Si substituting for Ti at the asymmetric 82° grain boundary (-1 3 -2)/(-1 0 1) in C54 TiSi2, lowest arrangement found, 2.48 antisite atoms per nm², with a the shortest axis and c the longest / r2SCAN meta-GGA (remark: not checked against measurements) / mean energy of segregation per antisite defect from a substitutional lattice site in bulk TiSi2 (negative if exothermic) -2.30 eV